Computed values

With r2SCAN, we obtain for an added Zn atom in a-SiCN:H (H content 39 at.%) (defect charge +1, EF at mid-gap, mean over cells (lowest-energy site in each)) (remark: not checked against measurements; the glass is a bond-switching model) a dissolution energy relative to bulk Zn of 2.28 eV and an insertion energy relative to an isolated Zn atom of 0.80 eV. Calculations on interstitial Al (Alᵢ) in niobium(III) nitride (space group P6̄m2) with RPBE on r2SCAN geometries (remark: not checked against measurements) yield a dissolution energy of Al, referenced to bulk Al of 7.53 eV. Calculations on an B atom inserted into amorphous WN (geometry-optimized from the largest cavities, site average) with PBEsol on r2SCAN geometries (remark: not checked against measurements; a learned potential made the glass; the glass settled further at some sites) yield a dissolution energy relative to bulk B of 0.02 eV. With PBEsol on r2SCAN geometries, we obtain for an Ag dopant on a Ti site (Ag_Ti) in titanium(IV) carbide (space group Fm3̄m) (chemical-potential range limited by precipitation of the pure elements or by vacancies forming spontaneously, without other compounds as competing phases) (remark: not checked against measurements) a defect formation energy of dissolved Ag, Ti-rich chemical potentials, bulk Ag reference of 6.23 eV and a defect formation energy of dissolved Ag, C-rich chemical potentials, bulk Ag reference of 5.56 eV. With RPBE on rescaled r2SCAN geometries, we obtain for interstitial H (Hᵢ) in dinickel silicide (space group Pnma) (H at its most stable position, relative to H₂ gas) (remark: not checked against measurements) a solution energy without ZPE correction of 1.08 eV and a solution energy E_sol with r²SCAN ZPE of 1.09 eV. Calculations on a Mn dopant on an Al site (Mn_Al) in scandium trialuminide (space group Pm3̄m) with optB86b-vdW on r2SCAN geometries (remark: not checked against measurements) yield a solution energy of Mn relative to bulk Mn and bulk Al of 0.58 eV. With r2SCAN+rVV10, we obtain for one CO molecule in hydrogenated a-SiC containing 42 atom % H (Si₄₀C₄₄H₆₀ supercell) (energetically preferred site in one glass model, centered 2.43 Å from the nearest atom of the unperturbed network, closest approach C–H at 2.40 Å) (remark: not checked against measurements; the glass is a bond-switching model; for the intact gas, which may also react with the glass) a solution energy (relative to the free gas, negative if bound) of -0.24 eV and a change in zero-point energy on dissolution of 0.03 eV. Calculations on an Ga atom inserted into amorphous Si₃N₄ (defect charge +1, EF at mid-gap, mean over cells (lowest-energy site in each)) with HSE06 on r2SCAN geometries (remark: not checked against measurements; a learned potential made the glass; the guest binds to a flaw of the glass in some cells; the glass settled further in some cells) yield an insertion energy relative to an isolated Ga atom of -1.72 eV.